Simulation summary

[DFT (r2SCAN)] Sc6CO5 (C2/m): C_abs/V of a small sphere in water (400–700 nm) = 62 μm²/μm³, C_abs/V of a small sphere in water (700–1350 nm) = 3.2 μm²/μm³
[DFT (r2SCAN)] monoclinic SrMg (C2/m): C_abs/V of a small sphere in water (400–700 nm) = 37 μm²/μm³, C_abs/V of a small sphere in water (700–1350 nm) = 5.8 μm²/μm³
[r²SCAN+rVV10] tetragonal Ta2S (P4/nmm): C_abs/V of a small sphere in water (400–700 nm) = 16 μm²/μm³, C_abs/V of a small sphere in water (700–1350 nm) = 4.4 μm²/μm³
[r²SCAN+rVV10] orthorhombic K2LiTlSb2 (Ibam): C_abs/V of a small sphere in water (400–700 nm) = 14 μm²/μm³, C_abs/V of a small sphere in water (700–1350 nm) = 3.6 μm²/μm³
[DFT (r2SCAN)] orthorhombic YNi5P2 (Immm): C_abs/V of a small sphere in water (400–700 nm) = 22 μm²/μm³, C_abs/V of a small sphere in water (700–1350 nm) = 5.8 μm²/μm³
[DFT (r2SCAN)] CaNi2In2 (C2/m): C_abs/V of a small sphere in water (400–700 nm) = 24 μm²/μm³, C_abs/V of a small sphere in water (700–1350 nm) = 5.3 μm²/μm³
[DFT (r2SCAN)] tetragonal Ba2PtAu3Sn4 (P-4m2): C_abs/V of a small sphere in water (400–700 nm) = 23 μm²/μm³, C_abs/V of a small sphere in water (700–1350 nm) = 6.2 μm²/μm³
[DFT (r2SCAN)] YSc2In (I-4m2): C_abs/V of a small sphere in water (400–700 nm) = 21 μm²/μm³, C_abs/V of a small sphere in water (700–1350 nm) = 5.6 μm²/μm³
[DFT (r2SCAN)] hexagonal Zr4InC3 (P63/mmc): C_abs/V of a small sphere in water (400–700 nm) = 15 μm²/μm³, C_abs/V of a small sphere in water (700–1350 nm) = 5.4 μm²/μm³
[r²SCAN+rVV10] rhombohedral Pd3AuTe6 (R3): C_abs/V of a small sphere in water (400–700 nm) = 20 μm²/μm³, C_abs/V of a small sphere in water (700–1350 nm) = 5.0 μm²/μm³
[DFT (r2SCAN)] Mg4AgAu15 (P4/mmm): C_abs/V of a small sphere in water (400–700 nm) = 27 μm²/μm³, C_abs/V of a small sphere in water (700–1350 nm) = 1.3 μm²/μm³
[DFT (r2SCAN)] HfTa5Mn4 (P4/mmm): C_abs/V of a small sphere in water (400–700 nm) = 8.0 μm²/μm³, C_abs/V of a small sphere in water (700–1350 nm) = 3.5 μm²/μm³
[r²SCAN+rVV10] Ba2AuP2 (C2/m): C_abs/V of a small sphere in water (400–700 nm) = 12 μm²/μm³, C_abs/V of a small sphere in water (700–1350 nm) = 3.0 μm²/μm³
[DFT (r2SCAN)] hexagonal Sc3IrGa3Si2 (P-62m): C_abs/V of a small sphere in water (400–700 nm) = 9.0 μm²/μm³, C_abs/V of a small sphere in water (700–1350 nm) = 3.7 μm²/μm³
[DFT (r2SCAN)] hexagonal Tm2In (P63/mmc): C_abs/V of a small sphere in water (400–700 nm) = 20 μm²/μm³, C_abs/V of a small sphere in water (700–1350 nm) = 4.5 μm²/μm³
[DFT (r2SCAN)] tetragonal Gd2MgGe2 (P4/mbm): C_abs/V of a small sphere in water (400–700 nm) = 11 μm²/μm³, C_abs/V of a small sphere in water (700–1350 nm) = 4.4 μm²/μm³